First-principles data

## hydroxylated monoclinic ZrO2(-111), with 2.3 terminal OH, 2.3 bridging OH and 2.3 H2O per nm², surface Zr atom (bonded to 6 O, and to N of the adsorbate; 1.9 Å below the adsorbate-free surface's top heavy atom) beside the adsorbed product of the step O-H* + Hf(NEtMe)4 → O-Hf(NEtMe)3* + HNEtMe, coverage 0.75 per nm²
r2SCAN on r2SCAN+rVV10 geometries results
remark: the product may have lower forms
Bader charge of Zr (ground state): 2.65 e
Bader charge of Zr (with the core hole, counting its charge): 2.65 e